Q: What does rev-vdW-DF2 give for the elementary step HCOOH* → COOH* + H* on Cl-covered Mo(321) with 7.2 preadsorbed Cl atoms per nm² (lateral cell area: 1.11 nm²) (remark: this method missed its lab check on clean surfaces' barriers; the barrier may be too high, as the path starts above the reactants' lowest state; any barrier to entering the layer is left out)?
A: The E<sub>a</sub>,app (from the gas-phase reactant) is -0.48 eV.

Q: What does RPBE//rev-vdW-DF2 give for N<sub>2</sub>O(ads) → NO(ads) + N(ads) on acetylacetonate-covered Ir(111) (3.1 ligands/nm²) (1.61 nm² cell, acac: acetylacetonate) (remark: the layer has a lower arrangement that the search missed; the barrier may be far too high, as the path may not begin at the reactant's lowest pose; the search may have missed a lower arrangement of the layer)?
A: The E<sub>a</sub>,app (from the gas-phase reactant) is 1.36 eV.

Task: estimate the optB88-vdW//rev-vdW-DF2 result for the reaction Ni(dmap)2* → Ni(dmap)* + dmap* on Al/Ni-terminated NiAl(110) precovered with 11.0 H per nm² (1.64 nm² cell, dmap: 1-dimethylamino-2-propoxide) (remark: the same calculation in rev-vdW-DF2 missed its lab check on clean surfaces' barriers; the barrier may be far too high, as the path may not begin at the reactant's lowest pose; the saddle has no imaginary mode on a rigid slab; the surface itself rearranges; a lower path may have been missed; any barrier to entering the layer is left out; DFT didn't follow the whole path).
Answer: E<sub>a</sub>,app (from the gas-phase reactant) -1.64 eV

Q: What does optB88-vdW//rev-vdW-DF2 give for the reaction Rh(acac)(cod)* → Rh(cyclo[CCH2CH2CHCHCH2CH2CH])(acac)* + H* on Rh(211) precovered with 11.2 B per nm² (1.78 nm² cell, acac: acetylacetonate, cod: 1,5-cyclooctadiene) (remark: the same calculation in rev-vdW-DF2 missed its lab check on clean surfaces' barriers)?
A: The E<sub>a</sub>,app (from the gas-phase reactant) is -2.36 eV.